{"formula": "Si(111), with one H on each top Si atom, then modified (added HF: 1.7 per nm²)", "case": "recoil ejection of H from the surface, kick along the outward normal to the H atom, which has 1 H-Si bond to the surface and is outermost, 1.15 nm² cell at 0 K, one trajectory after a recoil of 4.474 eV", "xc": "r2SCAN molecular dynamics", "spin moment inside the atomic spheres of the hydrogen at 1.88 fs [μ_B]": 0.00, "spin moment inside the atomic spheres of the hydrogen at 4.05 fs [μ_B]": 0.00, "spin moment inside the atomic spheres of the hydrogen at 6.83 fs [μ_B]": 0.22, "spin moment inside the atomic spheres of the hydrogen at 10.54 fs [μ_B]": 0.32, "spin moment inside the atomic spheres of the hydrogen at 16 fs [μ_B]": 0.36}